formula & space group & method & result \\
\hline
Sc2Zn & Pnma & DFT-r2SCAN & ε_2 at 0.5 eV excluding the intraband (Drude) term 46; ε_2 at 0.75 eV excluding the intraband (Drude) term 46; ε_2 at 1 eV excluding the intraband (Drude) term 43; ε_2 at 1.25 eV excluding the intraband (Drude) term 34; ε_2 at 1.5 eV excluding the intraband (Drude) term 27; ε_2 at 2 eV excluding the intraband (Drude) term 15 \\
Ag4Al2Ca & I4/mmm, tetragonal & DFT-r2SCAN & ε_2 at 3 eV excluding the intraband (Drude) term 8.8; ε_2 at 5 eV excluding the intraband (Drude) term 4.1 \\
PdRa4 & P2/m, monoclinic & r²SCAN+rVV10 & ε_2 at 0.5 eV excluding the intraband (Drude) term 38; ε_2 at 0.75 eV excluding the intraband (Drude) term 25; ε_2 at 1 eV excluding the intraband (Drude) term 24; ε_2 at 1.25 eV excluding the intraband (Drude) term 22; ε_2 at 1.5 eV excluding the intraband (Drude) term 18; ε_2 at 2 eV excluding the intraband (Drude) term 12 \\
CrMgSe2 & P4/mmm, tetragonal & DFT-r2SCAN & ε_2 at 3 eV excluding the intraband (Drude) term 1.4; ε_2 at 5 eV excluding the intraband (Drude) term 6.6 \\
CCoInY2 & P4/mmm, tetragonal & DFT-r2SCAN & ε_2 at 3 eV excluding the intraband (Drude) term 11; ε_2 at 5 eV excluding the intraband (Drude) term 4.9 \\
AuSbSe & Cm & r²SCAN+rVV10 & ε_2 at 0.5 eV excluding the intraband (Drude) term 9.5; ε_2 at 0.75 eV excluding the intraband (Drude) term 15; ε_2 at 1 eV excluding the intraband (Drude) term 22; ε_2 at 1.25 eV excluding the intraband (Drude) term 28; ε_2 at 1.5 eV excluding the intraband (Drude) term 29; ε_2 at 2 eV excluding the intraband (Drude) term 23 \\
CSc4 & P-3m1, trigonal & DFT-r2SCAN & ε_2 at 0.5 eV excluding the intraband (Drude) term 19; ε_2 at 0.75 eV excluding the intraband (Drude) term 15; ε_2 at 1 eV excluding the intraband (Drude) term 15; ε_2 at 1.25 eV excluding the intraband (Drude) term 14; ε_2 at 1.5 eV excluding the intraband (Drude) term 16; ε_2 at 2 eV excluding the intraband (Drude) term 14 \\
As6Sc5Zr & C2/m, monoclinic & DFT-r2SCAN & ε_2 at 0.5 eV excluding the intraband (Drude) term 2.3; ε_2 at 0.75 eV excluding the intraband (Drude) term 5.2; ε_2 at 1 eV excluding the intraband (Drude) term 8.9; ε_2 at 1.25 eV excluding the intraband (Drude) term 9.8; ε_2 at 1.5 eV excluding the intraband (Drude) term 10; ε_2 at 2 eV excluding the intraband (Drude) term 13 \\
Zr4GaGe & I422 & DFT-r2SCAN & ε_2 at 0.5 eV excluding the intraband (Drude) term 56; ε_2 at 0.75 eV excluding the intraband (Drude) term 40; ε_2 at 1 eV excluding the intraband (Drude) term 31; ε_2 at 1.25 eV excluding the intraband (Drude) term 21; ε_2 at 1.5 eV excluding the intraband (Drude) term 17; ε_2 at 2 eV excluding the intraband (Drude) term 16 \\
PSe3Y4 & I4/mmm, tetragonal & DFT-r2SCAN & ε_2 at 3 eV excluding the intraband (Drude) term 2.0; ε_2 at 5 eV excluding the intraband (Drude) term 7.7 \\
CaYPt4 & F-43m & DFT-r2SCAN & ε_2 at 3 eV excluding the intraband (Drude) term 13; ε_2 at 5 eV excluding the intraband (Drude) term 5.5 \\
AgBTi & R3m, rhombohedral & DFT-r2SCAN & ε_2 at 3 eV excluding the intraband (Drude) term 13; ε_2 at 5 eV excluding the intraband (Drude) term 7.4 \\
SrZn3Al2 & Cmcm & DFT-r2SCAN & ε_2 at 3 eV excluding the intraband (Drude) term 14; ε_2 at 5 eV excluding the intraband (Drude) term 3.8 \\
RhSi3Ti3 & Cmcm, orthorhombic & DFT-r2SCAN & ε_2 at 3 eV excluding the intraband (Drude) term 13; ε_2 at 5 eV excluding the intraband (Drude) term 9.6 \\
PdS8Ti4 & F-43m, cubic & DFT-r2SCAN & ε_2 at 0.5 eV excluding the intraband (Drude) term 27; ε_2 at 0.75 eV excluding the intraband (Drude) term 13; ε_2 at 1 eV excluding the intraband (Drude) term 17; ε_2 at 1.25 eV excluding the intraband (Drude) term 15; ε_2 at 1.5 eV excluding the intraband (Drude) term 16; ε_2 at 2 eV excluding the intraband (Drude) term 9.1 \\
h-ditungsten trinitride & - & r²SCAN+rVV10 & ε_2 at 3 eV excluding the intraband (Drude) term 12; ε_2 at 5 eV excluding the intraband (Drude) term 11 \\
Fe2IrZn & P4/mmm & DFT-r2SCAN & ε_2 at 3 eV excluding the intraband (Drude) term 14; ε_2 at 5 eV excluding the intraband (Drude) term 7.4 \\
Sr2Ga3Sn & Fmmm & DFT-r2SCAN & ε_2 at 3 eV excluding the intraband (Drude) term 15; ε_2 at 5 eV excluding the intraband (Drude) term 5.9 \\
Pd3Sr2Zn & P63/mmc, hexagonal & DFT-r2SCAN & ε_2 at 3 eV excluding the intraband (Drude) term 11; ε_2 at 5 eV excluding the intraband (Drude) term 4.4 \\
Au10Mg6Zn & P-31m, trigonal & DFT-r2SCAN & ε_2 at 0.5 eV excluding the intraband (Drude) term 118; ε_2 at 0.75 eV excluding the intraband (Drude) term 91; ε_2 at 1 eV excluding the intraband (Drude) term 54; ε_2 at 1.25 eV excluding the intraband (Drude) term 34; ε_2 at 1.5 eV excluding the intraband (Drude) term 25; ε_2 at 2 eV excluding the intraband (Drude) term 10 \\
Ca2Ga7Al & P-4m2 & DFT-r2SCAN & ε_2 at 0.5 eV excluding the intraband (Drude) term 37; ε_2 at 0.75 eV excluding the intraband (Drude) term 17; ε_2 at 1 eV excluding the intraband (Drude) term 16; ε_2 at 1.25 eV excluding the intraband (Drude) term 17; ε_2 at 1.5 eV excluding the intraband (Drude) term 22; ε_2 at 2 eV excluding the intraband (Drude) term 34 \\
CaPd12 & P6/mmm, hexagonal & DFT-r2SCAN & ε_2 at 3 eV excluding the intraband (Drude) term 12; ε_2 at 5 eV excluding the intraband (Drude) term 4.6 \\
As4AuLa2Ni3 & P-4m2, tetragonal & DFT-r2SCAN & ε_2 at 3 eV excluding the intraband (Drude) term 13; ε_2 at 5 eV excluding the intraband (Drude) term 8.8 \\
Ga4Ir3Y2Zn & P-4m2, tetragonal & DFT-r2SCAN & ε_2 at 3 eV excluding the intraband (Drude) term 11; ε_2 at 5 eV excluding the intraband (Drude) term 8.3 \\